{"formula": "GeSn", "sg": "R-3m", "case": "under biaxial strain of +2% in the (0001) plane", "xc": "GFN1-xTB (tight binding)", "volume [Å^3/atom]": 29.3}
{"formula": "Li3PS2Se2", "sg": "Fmm2", "case": "-1.5% strain applied along the [001] axis", "xc": "DFT-PBEsol", "hole conductivity effective mass (directional harmonic mean) [mₑ]": 1.370}